First-principles data

[rev-vdW-DF2] Ru(CH3C(O)CC(CH3)O)(acac) adsorbed on Al-terminated RuAl(100), acac: acetylacetonate: q_Bader(ads) = -4.17 e, adsorbate-induced work function change, one adsorbate per 1.61 nm² = 0.10 eV, highest harmonic vibrational frequency of the adsorbate = 3068 cm⁻¹
[r2SCAN] amorphous InGaZnO4 of low density (5.24 g/cm³), Ga atom (with a share of the trapped electrons; neighbours O at 1.87, 1.90 and 1.92 Å; nearest metal Zn at 2.51 Å; 1.81 Å from the defect) at an O vacancy (charge 0; the missing O was bonded to 1 In, 1 Ga and 1 Zn; nearest metals Zn at 1.6 Å, Ga at 1.8 Å, In at 2.5 Å, Zn at 2.6 Å and In at 3.1 Å) (remark: such values missed their lab check; a learned potential made the glass): ⁷¹Ga quadrupolar coupling constant C_Q = -13.3 MHz, EFG asymmetry parameter η = 0.60
[HSE06] anosovite-type tantalum(V) nitride, As at the N position, on the 8f site with 4 Ta neighbours at a mean 2.12 Å (remark: this charge state isn't settled): nearest-neighbour distance d_NN of As (neighbour: N), charge +3 = 1.93 angstrom, As displacement from the ideal lattice site, charge state +3 = 2.24 angstrom, nearest-neighbour distance d_NN of As (neighbour: N), charge 0 = 1.99 angstrom, As displacement from the ideal lattice site, charge state 0 = 2.07 angstrom
[r2SCAN+rVV10] Ta2O5 (amorphous), one N2 molecule, at one cell's lowest site, centred 3.24 Å from the nearest atom of the undisturbed glass, closest contact N to O 2.96 Å (remark: not checked against measurements; a learned potential made the glass): energy of solution from the gas phase (negative if energetically favourable) = -0.37 eV, E_sol(with ZPE) − E_sol(without ZPE) = 0.03 eV